DFT-r2SCAN run on Sb2SSeTe, neutral Se-on-S antisite defect (SeS) (site 2 of 2) in a sheet, simulation box of 20 atoms finished: electron affinity (EA) = 4.49 eV
r²SCAN+rVV10 run on MnPt3O8, neutral O vacancy (VO) (next to 3 Pt) in a sheet, simulation box of 36 atoms (remark: not the ground state) finished: electron affinity (EA) = 6.05 eV
HLE17 run on Pt3PdS8 (R-3m), sheet, 2 layers finished: electron affinity (EA) = 6.62 eV
DFT-HSE06 run on MgZn2P2, (11-20)-oriented film, thickness: approx. 8 Å, indexing: ordered cell finished: electron affinity (EA) = 3.32 eV
DFT-r2SCAN run on CrSbS3 (Pnma), (001)-oriented surface, film thickness 12.5 Å finished: electron affinity (EA) = 4.33 eV
PBEsol+D3(BJ) run on Zn2OSe (I-42d), (110)-oriented surface, film thickness 3.6 Å finished: electron affinity (EA) = 3.47 eV
PBEsol+D3(BJ) run on Bi5Sb7 (Cm), (010)-oriented surface, film thickness 19.9 Å finished: electron affinity (EA) = 4.20 eV
HISS run on CaTlBr3, Na substituting for Ca in a sheet, 1 in 6 (remark: doubtful) finished: electron affinity (EA) = 5.74 eV